formula, symmetry, system, functional, remark, ΔHf [eV per atom], experiment
ordered ZnCl1.5Br0.5, "P3m1, #156", -, PET-MAD-S 1.6+D3(BJ) (machine-learned potential), -, -1.33, -
Ta3SbS10, P4mm, -, DFT-PBE, -, -0.32, -
MgO6Sc2Si, "P-6m2, #187", -, DFT-PBE, -, -2.93, -
BN3Zn3, "P4/mmm, #123", -, rVV10, -, -0.05, -
OsSi (osmium monosilicide), "P63/mmc, #194", starting from the NiAs-type structure, DFT-PBEsol, -, -0.07, OsSi (P213): formation enthalpy = -65.2 kJ/mol (298 K)
I2P2SiTi, "Pm, #6", -, DFT (r2SCAN), doubtful: it includes the strain energy of another functional's geometry, -0.41, -
Al3RhTi2, "Pmm2, #25", -, DFT (r2SCAN), doubtful: it includes the strain energy of another functional's geometry, -0.59, -
ellisite (AsS3Tl3), -, -, rSCAN, doubtful: it includes the strain energy of another functional's geometry, -0.40, -
Sc2GaAlO6, R3, -, DFT-PBE, -, -2.92, -
AlF3, Cmcm, -, PET-MAD-S 1.6 (machine-learned potential), -, -3.87, "AlF3 (hexagonal, R-3c): formation enthalpy = -1510.4 kJ/mol (298 K)"
ordered Bi2S1.5Te1.5, "C2/m, #12", -, optB88-vdW, -, -0.33, -
NaKNb2O6, R3, -, WC, -, -2.64, -
HfTi2NbN4, P2/m, -, DFT-PBEsol, -, -1.77, -
ordered W0.25Mo0.75N, "P-3m1, #164", -, WC, doubtful: it includes the strain energy of another functional's geometry, -0.53, -
L10 silver antimony ditelluride, -, -, DFT (r2SCAN), -, -0.04, "AgSbTe2 (Fm-3m): formation enthalpy = -44.5 kJ/mol (298 K, EMF)"
Mg2O3Zn, "C2/m, #12", -, MACE-MPA-0 (machine-learned potential), -, -2.37, -
Ni3PdSi4, "Pm, #6", -, DFT (r2SCAN), doubtful: it includes the strain energy of another functional's geometry, -0.46, -
Ag3BSe3, "R-3c, #167", -, BLYP, doubtful: it includes the strain energy of another functional's geometry, -0.10, -
NbSn2Te8V, "P2/m, #10", -, PBE+D3(BJ), -, -0.17, -
MnP-type palladium monogermanide, -, -, DFT-PBEsol, -, -0.52, -
LaNaO6Zr2, "Amm2, #38", -, MS2, doubtful: it includes the strain energy of another functional's geometry, -3.25, -
BrIn2Sb, "P-6m2, #187", -, SevenNet-0 (machine-learned potential), doubtful: it includes the strain energy of another functional's geometry, -0.27, -
In5AlP2As4, Pm, -, DFT-PBE, -, -0.27, -
PtZnZr6, "Pm-3, #200", -, DFT-PBEsol, -, -0.36, -
Sc2AlGa3N6, Cm, -, DFT (LDA), doubtful: it includes the strain energy of another functional's geometry, -1.10, -
cubic double perovskite Ba2CaMoO6, -, -, DFT-PBEsol, -, -2.79, -
LaRu3SbSi, "P-6m2, #187", -, DFT-PBE, doubtful: it includes the strain energy of another functional's geometry, -0.30, -
B4N3Sb, "P-6m2, #187", -, PBE+D3(BJ), -, 1.19, -
Sc6C5N, C2/m, -, DFT (r2SCAN), -, -0.63, -
GaInS6Sc2, "P-6m2, #187", -, DFT (LDA), -, -1.20, -
Cd3SeTe2, "I-4m2, #119", -, DFT (LDA), -, -0.35, -
HfO8SiSn2, "Cmm2, #35", -, revTPSS, doubtful: it includes the strain energy of another functional's geometry, -2.38, -